DFT results

Mg₂OS in Pmmn, +1.6% (001) biaxial strain, out-of-plane dimension fixed
functional: DFT (r2SCAN)
average distance from each atom to its closest neighbor: 2.162 angstrom
shortest S–X distance (X in the first shell): 2.543 angstrom
longest S bond length in the first coordination shell: 2.835 angstrom

YZrP in Fmmm
functional: DFT (r2SCAN)
volume: 21 Å^3/atom

RbAlAsH in P3m1
functional: PET-OMat-S (machine-learned potential)
remark: without LO-TO splitting
ω_max(Γ): 1580 1/cm

CaLi₂SiSTe₃ in Cm
functional: mBEEF
remark: doubtful: it relaxed to a cell whose proportions differ from the given one's by over 8%
volume: 27 Å^3/atom

LaYRu₂Ge₂Si₄ in Amm2
functional: GAM
density of electronic states g(E) within roughly 0.2 eV on either side of the Fermi level: 0.413 states/eV per atom

Zr₂CoSi₂ in C2/m, under uniaxial strain of -0.8% in the [010] direction
functional: MS-PBEl
density of electronic states g(E) within roughly 0.2 eV on either side of the Fermi level: 0.686 states/eV per atom

Ge₂TiF₈ in C2/m
functional: vdW-DF3-opt1
calculated bandgap energy: 2.7 eV

TiAl₂ in P2₁/m
functional: DFT (r2SCAN)
⟨d⟩ from the Ti site to its 12 NNs: 2.826 angstrom

Li2O in Fm-3m, +1.6% biaxial strain in the (110) plane
functional: DFT (r2SCAN)
crystallographic density Dx: 2.024 g/cm^3
average distance from each atom to its closest neighbor: 1.982 angstrom
shortest Li–X distance (X in the first shell): 1.982 angstrom
longest Li bond length in the first coordination shell: 2.012 angstrom
(110) out-of-plane strain: -0.650 %
measured: unstrained Li2O (CaF2 type, Fm-3m): density = 2.013 g/cm³

GaPOS3 in P1, +1.2% uniaxial strain along [001]
functional: DFT (r2SCAN)
longest S bond length in the first coordination shell: 2.287 angstrom
average transverse strain: -0.205 %

Ba₃InO₄F in I4/mcm
functional: hybrid DFT (HSE06)
volume: 18 Å^3/atom

VCrIr₃Mn₃ in P6̄m2, under uniaxial strain of +2% in the [112̄0] direction
functional: hybrid DFT (HSE06)
remark: doubtful: the cells may differ in a second way, such as a distortion that only some of them made, so their differences needn't come from the stated change
volume: 12 Å^3/atom

Sc2InY2N5 in I4mm
functional: DFT-PBEsol
remark: doubtful: the gap is so narrow that the bands may be inverted
electron band mass: 0.20 m_e

Zn3HgSSeTe2 in Cm
functional: Stillinger-Weber (force field)
G_VRH: 26.06 GPa
Young's modulus (Voigt–Reuss–Hill average): 69.28 GPa
maximum zone-centre phonon frequency ω_max of the modelled cell: 409.5 1/cm
ΔE_mix vs. I4̄2m Hg₄SSeTe₂ and I4̄2m Zn₄SSeTe₂: 6.057 meV/atom
Poisson's ratio (Voigt–Reuss–Hill average): 0.329
vL (polycrystal): 4.102 km s⁻¹

Be₂Zn₂SeS₃ in C2
functional: r²SCAN+D3(BJ)
electron band mass: 0.38 m_e

SrCoRuGe₂ in I4̄m2
functional: GAM
formation energy per atom: -0.1 eV per atom